Calculated properties

1. HfSSe on HfS2 with the Se plane at the interface (Se-Hf-S upward), midway between AbC AbC and AbC BcA stacking, site order bottom to top, uppercase = anion, coherently strained layers: DFT (LDA) (remark: not checked against measurements) E − E(AbC AbC) 33.75 meV per unit cell, interlayer distance between facing atomic planes 3.021 Å, dipole potential step (upper vacuum relative to lower vacuum) 59.3 mV